Computed values

compound & space group & case & functional & calculated smallest direct gap [eV] & energy relative to the unstrained cell [meV/atom] & uniaxial stress, positive in tension [GPa] \\
\hline
Ag1 Cl6 Ir1 K2 & P$\bar{3}$m1 & -0.5% uniaxial strain along [1-100] & hybrid DFT (HSE06) & 3.585 & 0.041 & -0.088 \\